Calculated properties

SnGe3S2Te2 (Pm), Al substituting for Ge (next to 1 S), 1 in 12 by r2SCAN (remark: doubtful: it includes the strain energy of another functional's geometry) → substitution energy E_sub -0.24 eV
ordered GaSb0.875P0.125 (P3m1) by r²SCAN+D3(BJ) (remark: doubtful: it includes the strain energy of another functional's geometry) → GaP–GaSb mixing energy (P63mc endmembers as reference) 24.32 meV/atom
Nb-W compound Nb5W3 (P4/mmm), (110) face, 4.5 Å thick film by r²SCAN+SOC → electronic density of states near the Fermi level (within about 0.2 eV) 1.346 states/eV per atom
Mg2Cu3Zn (P63/mmc), neutral Zn-on-Mg antisite, 36-atom cell, from the pure elements by r2SCAN → energy of formation 0.42 eV
Hf-Pd-In compound HfPdIn2 (P4/mmm), Hf_i⁰ defect, calculated in a cell of 32 atoms by r2SCAN → largest atomic shift in the host crystal 3.130 Å
Mg-La-Y compound Mg3La4Y (P4/mmm) by PBEsol → electronic density of states near the Fermi level (within about 0.4 eV) 1.179 states/eV per atom
cesium potassium magnesium arsenide (CsKMg2As2) (P4mm) by PET-MAD-S 1.6 (machine-learned potential) → single-crystal elastic constant C44 11.42 GPa, ν (Hill average) 0.189, isotropic aggregate VP 3.436 km s⁻¹, vt (polycrystal) 2.127 km s⁻¹, ΘD (elastic) 226.2 K
Mg-Sc-Zn-In compound MgScZnIn (F-43m), (110) face, 7.2 Å thick film by PET-OMat-S (machine-learned potential) → surface energy γ 0.73 J m⁻²
BaIrO3 (C2/c), Bi substituting for Ba (10-fold site), 1 in 6 by SevenNet-0 (machine-learned potential) → substitution energy E_sub 3.90 eV
MgPd7As2Te2 (I4/mmm), Ge substituting for As, 1 in 4 by PBEsol → substitution energy E_sub 0.24 eV
Sc5SbTe5 (P-1), v_Te⁰ defect (site 1 of 3), calculated in a cell of 33 atoms by HSE06 → electronic density of states near the Fermi level (within about 0.4 eV) 0.449 states/eV per atom
Sr-Ga-Sn compound Sr5Ga2Sn (Fmmm), v_Sr⁰ defect (8-fold site), 32-atom supercell, referenced to the pure elements by r2SCAN → energy of formation 1.53 eV
scandium hafnium niobium nitride (Sc2Hf3NbN6) (C2/m), C_N defect (site 1 of 2), 1 in every 18 substituted by r2SCAN → electronic density of states near the Fermi level (within about 0.4 eV) 0.250 states/eV per atom
strontium iron nitride (SrFeN2) (P21/c), (010) face, 15.3 Å thick film by LDA (remark: doubtful: it includes the strain energy of another functional's geometry) → surface energy γ 1.34 J m⁻²
BiInO3 (Pna21), (010) surface, 11.3 Å film by HSEsol → theoretical smallest valence-to-conduction band gap at the same k-point 3.717 eV
hafnium rhodium phosphide (HfRhP) (P31m), v_P⁰ defect (next to 3 Hf and 6 Rh), calculated in a cell of 27 atoms by r²SCAN+SOC → electronic density of states near the Fermi level (within about 0.4 eV) 0.428 states/eV per atom
Ta-Mo compound Ta5Mo4 (I4/mmm), (110) face, 6.8 Å thick film by r2SCAN → surface energy γ 2.86 J m⁻²
CsHgBrI2 (P21/m), (010) surface, 10.1 Å film by r²SCAN+SOC (remark: doubtful: it includes the strain energy of another functional's geometry) → surface energy γ 0.07 J m⁻²
Pb2AsI (R3m), neutral As-on-Pb antisite (3-fold site), 28-atom cell, from the pure elements by r²SCAN+SOC (remark: doubtful: it includes the strain energy of another functional's geometry) → energy of formation 1.17 eV
Ba-Ca-Mg-Sn compound BaCa2Mg2Sn2 (R-3m), Ag_Mg defect, 1 in every 8 substituted by r²SCAN+rVV10+SOC (remark: doubtful: it includes the strain energy of another functional's geometry) → substitution energy E_sub -0.26 eV
Co2NiCuAl4 (Amm2), neutral Cu-on-Ni antisite, 32-atom cell, from the pure elements by PBEsol → energy of formation 0.81 eV
iron nickel boride (FeNiB) (Pnma), C_B defect, 1 in every 8 substituted by HSE06 → electronic density of states near the Fermi level (within about 0.4 eV) 0.217 states/eV per atom, spin polarisation of the electronic states near the Fermi level -32.05 %, net magnetic moment of the simulation cell (spin only) 24.21 μB, maximum site-projected spin moment 3.157 μB
indium gallium platinum oxide (In6Ga2PtO8) (Fm-3m) by HISS → theoretical width of the largest electronic gap close to EF 2.075 eV, theoretical highest occupied to lowest unoccupied eigenvalue gap 2.075 eV
FeCaO2Cl (C2/m), Na_Ca defect, 1 in every 6 substituted by r2SCAN (remark: not the ground state) → net magnetic moment of the simulation cell (spin only) 29 μB, maximum site-projected spin moment 3.923 μB